formula; space group; system; theory; remark; result
zinc-blende ZnSe; F-43m; interstitial H next to interstitial H, in its lowest form at each charge; r2SCAN; "the pair may not be bound; not checked against measurements"; "P_min (q = +2, EF at VBM), lowest principal value of the elastic dipole tensor Pij (P > 0 for expansion) 11.4 eV; intermediate principal component of the defect elastic dipole in charge state +2, Fermi energy at the valence-band maximum, positive for a defect that expands the host 13.0 eV; largest elastic dipole eigenvalue at charge +2, Fermi energy at the valence-band maximum (positive if the lattice expands) 15.4 eV"
SiClF surface species on a Mo5Si3(110) slab with silicon termination; -; -; rev-vdW-DF2; this method missed its lab check; reaction energy of formation from gaseous HF, SiH4, HCl and H2 -3.02 eV
amorphous SiN:H containing 20 at.% hydrogen (modeled as Si44N62H26); -; one HF molecule, at one cell's lowest site, centred 2 Å from the nearest atom of the undisturbed glass, closest contact H to N 1.57 Å; rev-vdW-DF2 on r2SCAN+rVV10 geometries; "not checked against measurements; the glass is a bond-switching model; for the intact gas, which may also react with the glass"; insertion energy (from the gas phase, negative when bound) -0.52 eV
Mo(110) with one threefold-site O atom per two top-layer Mo atoms (2×1 periodicity); -; "surface Mo atom (bonded to H, O and 10 Mo; 1.1 Å below the adsorbate-free surface's top heavy atom) beside intact adsorbed SiHMe3, coverage 0.89 per nm²"; PBEsol ΔSCF on r2SCAN+rVV10 geometries; "its lab check passed, but had no case like this; at best metastable, as a reacted form is lower"; "Mo 3d5/2 core-level binding energy relative to EF (calibrated against one experimental peak) 228.04 eV; Mo 3d5/2 chemical shift referenced to the substrate's own Mo 3d5/2 line 0.15 eV"
sublimation 1/2 Ga2(C7H13N2)2(Me)4(s) → GaC9H19N2(g) (C7H13N2 has SMILES CC(C)[N-]C1=NCCC1); -; molecular crystal, space group P21/c, 2 formula units per primitive cell, hypothetical packing copied from the Al analogue; r2SCAN-D4//rev-vdW-DF2; the same calculation in rev-vdW-DF2 missed its lab check on differences between like compounds; "energy of sublimation in the static-lattice approximation 118.2 kJ/mol; latent heat of sublimation at 298 K 111.3 kJ/mol"
Pt vacancy in a stack of monoclinic HfO2(010) between Pt(111) electrodes; -; in the electrode's outer plane at interface 1, at a site bonded to 1 O + 9 Pt, 9.4×10¹³ per cm²; HSE06; "one site in one model; run without spin; only its sign was checked against measurements"; electron barrier shift (positive for an increase in effective work function) 0.07 eV
rhombohedral LaAlO3; R-3c; Cu migration by the interstitial mechanism, path: the lowest for long-range travel, charge +2; HSE06; not checked against measurements; migration barrier 2.11 eV
suspended 12-cation-layer-thick membrane cut parallel to the (100) plane of polar orthorhombic HfO2 (Pmn2_1); -; indexed on a 3.4 × 5.1 × 3.8 Å cell, bare; r2SCAN+rVV10; "the same calculation in HSE06 missed its lab check; the k-mesh can miss a band edge"; mean bulk-based ionization potential (IP) of the top and bottom surfaces 5.74 eV
O interstitial in 1:3:2 (In:Ga:Zn) amorphous In-Ga-Zn oxide; -; at a site where it rests at charge 0 as a peroxide ion, with O bonded to Ga at 1.88 Å, Zn at 2.08 Å, and O bonded to Ga at 1.84 Å; HISS; "a learned potential made the glass; not checked against measurements, and a related check on crystals missed; a single hole may be bound too weakly; one site in one model"; effective Hubbard correlation energy U of the defect -0.38 eV
adsorbed SiH4 on bare Re(0001); -; coverage 0.95 per nm², intact; vdW-DF2; "the same calculation in r2SCAN+rVV10 missed its lab check; partly dissociated, with a bond stretched by over 18%"; adsorption energy, negative when adsorption is favourable -1.28 eV
anatase titanium(IV) oxide; -; substitutional Cu impurity at the Ti site (Cu_Ti); HSE06; this method missed its lab check on levels; emission FWHM at 300 K for electron capture in charge state -1 0.67 eV
HCO surface species on an Al3Ta(110) slab with aluminum termination; -; -; r2SCAN+rVV10//rev-vdW-DF2; the same calculation in rev-vdW-DF2 missed its lab check; formation energy w.r.t. CH4(g) + H2O(g) + H2(g) 1.75 eV
gaseous Ru(EtCp)(dmpd); -; name: (2,4-dimethylpentadienyl)(ethylcyclopentadienyl)ruthenium (DER); ωB97X-D3(BJ); -; "smallest ruthenium–carbon internuclear separation (central atom to ligand) 2.133 Å; maximum centre-to-ligand Ru–C distance 2.207 Å; EtCp-Ru-dmpd angle 174 degrees"
B4 zinc monoxide; -; Zn self-interstitial (Zn_i), in its lowest form at each charge; HSE06; not checked against measurements; "defect relaxation volume in charge state +2 at EF = E_VBM 14.0 Å3; relaxation volume in charge state +2 with the Fermi level at the conduction band minimum 19.2 Å3; biaxial strain coefficient of the formation energy ((001) plane, tensile strain positive) in charge state +2, Fermi energy at the valence-band maximum -190 meV/%; formation energy change per unit tensile strain under [100] uniaxial stress, q = +2, EF at the valence band maximum -54 meV/%"
aqueous reaction Si(NH2)3-NHSi(NH2)3 + HF2⁻ (Si–N scission, SiN_x cluster model); -; 3 further explicit waters, etchant at 1 mol/L, associative path; r2SCAN-D4/SMD//B3LYP-D4; this method missed its lab check; "G(TS4) − G(separated reactants) for Si-N cleavage at 25 °C 3.3 kJ/mol; product-complex free energy at 25 °C, referenced to the free reactants -60.2 kJ/mol"
rock salt GaN with Yb on 8.33% of the cation sites; -; stress-free, one quasi-random Ga44Yb4N48 cell; HSE06 on r2SCAN+rVV10 geometries; "this method missed its lab check; 4f levels left out"; calculated band-gap energy (counting any defect levels) 1.9 eV